Calculated properties

Task: estimate the DFT-r2SCAN result for an interstitial H atom near the interface of a Si$_{3}$N$_{4}$ layer on Si(111) (1.3 Å into the amorphous Si3N4 from interface 2, bonded to 1 N at charge +1, bonded to 1 N at charge -1, Fermi level at the VBM of Si, against H2 molecules) (remark: one site in one model; its rebonding leaves an atom further out short of a bond; the H stays a proton, with its electrons on the stack's own atoms; not checked against measurements).
Answer: formation energy (charge 0) 0.60 eV